DFT results

crystal & case & theory & remark & result \\
\hline
amorphous In-Zn oxide (In:Zn = 1:3) & Zn atom (bonded to 4 O at 1.92 to 2.00 Å) (the higher in coupling of 2 such), defect-free, quenched sample 7 & r²SCAN & such values missed their lab check; a learned potential made the glass & nuclear quadrupole coupling constant C_Q of ⁶⁷Zn 16.9 MHz; EFG asymmetry parameter η 0.69 \\
amorphous In-Ga-Zn oxide (In:Ga:Zn = 3:1:2) & Zn atom (bonded to 4 O; 2.96 Å from the defect) at an O vacancy with one H 2.8 Å away (charge -1; as H on metal; the missing O was bonded to 1 In, 1 Ga and 2 Zn; the metals nearest to the vacant site are Ga at 1.5 Å, In at 1.8 Å, Zn at 2.7 Å, Zn at 2.9 Å and Zn at 3.0 Å) & HSE06 on r²SCAN geometries & such values missed their lab check; a learned potential made the glass; it may ionize in a larger cell; metals trap two of the electrons, and in HSE06 such forms are almost never as stable as charge +1 & nuclear quadrupole coupling constant C_Q of ⁶⁷Zn 29.2 MHz \\
amorphous ternary oxide containing indium and zinc in a mole ratio of 5 to 1 & Zn atom (bonded to 4 O at 1.94 to 2.07 Å), no defects, quench #3 & HSE06 on r²SCAN geometries & such values missed their lab check; a learned potential made the glass & nuclear quadrupole coupling constant C_Q of ⁶⁷Zn -14.5 MHz \\
amorphous ternary oxide containing indium and zinc in a mole ratio of 1 to 2 & Zn atom (bonded to 3 O and 1 H; to 4 O without the defect; 1.88 Å from the defect) at interstitial H (charge -1; as H on metal; nearest metals Zn at 1.6 Å, Zn at 1.9 Å, In at 2.2 Å, Zn at 3.0 Å and In at 3.4 Å) & r²SCAN & such values missed their lab check; a learned potential made the glass; usually not the lowest form at this charge & nuclear quadrupole coupling constant C_Q of ⁶⁷Zn 30.2 MHz; EFG asymmetry parameter η 0.21 \\